Simulation summary

DFT (PBEsol) predicts that W_Ga in β-gallium(III) oxide (octahedral Ga site, charge state +2, 1 unpaired electron) has a shortest W–O interatomic distance of 1.92 Å, a k_stretch(W–O) for the nearest O of 12.6 eV/Å², a 2nd to 3rd shortest W–O interatomic distance of 1.94 Å, a W–O stretching force constant for the 2nd to 3rd nearest O atoms of 14.6 eV/Å², a 4th shortest W–O interatomic distance of 1.96 Å and a W–O stretching force constant for the 4th nearest O atom of 10.1 eV/Å².